Calculated properties

## a Si dangling bond (backed by three Si) with added H near the interface of HfSiO4 on Si(001), 0.6 Å into the Si from interface 2, the lower (001) face of Si against HfSiO4
HSE06 results
remark: one site in one model
total spin magnetic moment (q = 0): 0.00 μB

## the reaction Cu(P(CH3)3)(Cp)* → Cu(P(CH3)3)* + (Cp)* on Al-terminated θ-CuAl2(001) precovered with 15.9 Al per nm², 1.83 nm² cell
RPBE//rev-vdW-DF2 results
remark: the saddle has no imaginary mode on a rigid slab; the saddle is mainly another motion than the bond's breaking
Ea,app (from the gas-phase reactant): -0.41 eV
ΔETS relative to the clean surface (gas-phase reference for both): 0.05 eV